Simulation summary

MgO, B_Mg-Ga_Mg associate, charge +2, Cs symmetry, local vibrational mode: the highest of 4 by DFT (r2SCAN) (remark: its lab check passed, but had no case like this) → harmonic wavenumber 1150 cm⁻¹, harmonic vibrational frequency with the defect's ¹¹B replaced by ¹⁰B 1192 cm⁻¹
rutile (TiO2), Ru_Ti defect, charge +3, spin 1/2, about Cs symmetry by DD-PBE0 on HSE06 geometries → total spin population on the O atoms 0.27 electrons, total spin population on the Ru atoms 0.68 electrons, total spin population on the Ti atoms 0.05 electrons
shorted Hf0.5Zr0.5O2-based FeCAP (Pca21 phase, (111) orientation) with Pt(111) electrodes, 6 cation planes thick, ordered alloy, fcc Pt strained to fit the film, abrupt single-domain model, polarization counted from cubic fluorite, with Nb in place of all the outermost cations and 1/2 O added for each outermost cation at its top interface, polarized toward the top interface by r2SCAN+rVV10 (remark: not checked against measurements; an electrode reconstructed; rough, as the potential in the film isn't linear; the film became distorted at an interface) → out-of-plane E-field in the film (negative if depolarizing) -3.6 MV/cm
wurtzite GaN (P63mc), Re on Ga's site, charge +1, spin 1/2, about Cs symmetry, nucleus: N with 1 Re at 1.93 Å and 3 Ga at 1.98 to 2.00 Å, 1.93 Å from the atom with the most spin, mean of 2 alike by DD-PBE0 on HSE06 geometries → ¹⁴N isotropic hyperfine coupling constant -2.01 MHz, nitrogen-14 anisotropic hyperfine parameter (A∥ − a)/2 2.56 MHz, site spin magnetisation (Voronoi-cell integration) 0.050 electrons